{"compound": "W8Mo", "space_group": "I4/mmm", "method": "r2SCAN", "volume [Å³ per atom]": 16}
{"compound": "Sc5As2Se", "space_group": "Pnma", "method": "r²SCAN+rVV10", "volume [Å³ per atom]": 19}
{"compound": "NiSc24Se24S23", "space_group": "P1", "method": "r2SCAN", "volume [Å³ per atom]": 22}
{"compound": "Ge3Sb4O12", "space_group": "I-43d", "method": "r2SCAN", "volume [Å³ per atom]": 15}
{"compound": "AgSi15B8P8", "space_group": "C2", "method": "r2SCAN", "volume [Å³ per atom]": 15}
{"compound": "Ta5Ge3", "space_group": "I4/mcm", "method": "r²SCAN+rVV10", "volume [Å³ per atom]": 16}
{"compound": "Ca3Mo2O7", "space_group": "Cc", "method": "r²SCAN+U", "volume [Å³ per atom]": 13}
{"compound": "BaAg2O4", "space_group": "I41/a", "method": "r²SCAN+U", "volume [Å³ per atom]": 15}